Simulation summary

## MoO2Br2* dissociation to MoOBr2* + O* on B/Mo(110) with 23.2 B atoms/nm², 1.12 nm² surface supercell
RPBE//rev-vdW-DF2 results
saddle-point energy with respect to the gaseous reactant: -0.29 eV
ΔΔE_TS (covered − clean, each vs. gas phase): 2.69 eV

## the reaction Ru(EtCp)(dmpd)* → Ru(dmpd)* + (EtCp)* on Ru(0001) precovered with 10.1 H per nm², 1.59 nm² cell, dmpd: 2,4-dimethylpentadienyl
r2SCAN+rVV10//rev-vdW-DF2 results
remark: the same calculation in rev-vdW-DF2 missed its lab check on clean surfaces' barriers; the layer rearranges into a higher form than its reference, and a lower one may exist; the search may have missed a lower arrangement of the layer; any barrier to entering the layer is left out; DFT didn't follow the whole path; the saddle is mainly another motion than the bond's breaking
saddle-point energy with respect to the gaseous reactant: -0.05 eV

## the reaction Rh(acac)(cod)* → Rh(CH3C(O)CHC(CH2)O)(cod)* + H* on Rh(111) precovered with 10.2 H per nm², 1.57 nm² cell, acac: acetylacetonate, cod: 1,5-cyclooctadiene
optB88-vdW//rev-vdW-DF2 results
remark: the same calculation in rev-vdW-DF2 missed its lab check on clean surfaces' barriers; any barrier to entering the layer is left out
saddle-point energy with respect to the gaseous reactant: -1.74 eV

## loss of one F atom from adsorbed SiF2I2 to the surface, forming SiFI2* and F*, on Si-terminated TiSi2 (C54) (111)
RPBE//rev-vdW-DF2 results
remark: a lower path, on which other bonds change too, may exist; only an estimate, as no saddle converged
saddle-point energy with respect to the gaseous reactant: 1.34 eV